r2SCAN run on gallium(III) oxide (No. 12), mode I cleavage on (101), β-gallia-type structure, axes b < c < a, β = 104°, a corrugated cut whose sides interlock by 1.27 Å, with Ga outermost on both sides (remark: this cut was chosen for its relaxed work, and a flat one may break fewer bonds) finished: rigid decohesion energy at an opening of 1.4 Å = 4.575 J/m2, rigid decohesion energy at an opening of 1.9 Å = 5.232 J/m2, rigid decohesion energy at an opening of 2.6 Å = 5.599 J/m2, rigid decohesion energy at an opening of 3.6 Å = 5.724 J/m2, energy per unit area to pull the two halves far apart without relaxation = 5.745 J/m2
r2SCAN run on scandium (No. 194), mode I cleavage on (011̄2), cut between atomic planes 1.29 Å apart (remark: a lower, probably false magnetic state was set aside) finished: rigid decohesion energy at an opening of 0.15 Å = 0.035 J/m2, rigid decohesion energy at an opening of 0.3 Å = 0.125 J/m2, rigid decohesion energy at an opening of 0.45 Å = 0.250 J/m2, rigid decohesion energy at an opening of 0.6 Å = 0.398 J/m2, rigid decohesion energy at an opening of 0.8 Å = 0.614 J/m2, rigid decohesion energy at an opening of 1.01 Å = 0.855 J/m2
r2SCAN run on molybdenum disilicide (No. 139), cleavage fracture on a (001) plane decorated with Pd_Mo substitutional defects, C11b structure, 2.44 Pd per nm² or 1 per 4 primitive cells of the plane, neutral cell, cut between atomic planes 1.33 Å apart, with Si outermost on both sides finished: rigid decohesion energy at an opening of 2.2 Å = 3.973 J/m2, energy per unit area to pull the two halves far apart without relaxation = 4.309 J/m2
r2SCAN run on Cu-Pt compound Cu₃Pt (No. 221), mode I cleavage on (111), L12 structure, cut between atomic planes 2.13 Å apart, with Cu and Pt outermost on both sides finished: rigid decohesion energy at an opening of 0.15 Å = 0.121 J/m2, rigid decohesion energy at an opening of 0.3 Å = 0.401 J/m2, rigid decohesion energy at an opening of 0.45 Å = 0.747 J/m2, rigid decohesion energy at an opening of 0.6 Å = 1.101 J/m2, rigid decohesion energy at an opening of 0.8 Å = 1.537 J/m2, rigid decohesion energy at an opening of 1.05 Å = 1.989 J/m2
r2SCAN run on BTO (No. 99), mode I cleavage on (001), tetragonal perovskite structure, cut between atomic planes 1.97 Å apart, with O outermost on one side and Ba on the other (remark: in r2SCAN the structure is unstable, or nearly so, even before it's strained; may depend on the slab's thickness) finished: energy per unit area to pull the two halves far apart without relaxation = 3.098 J/m2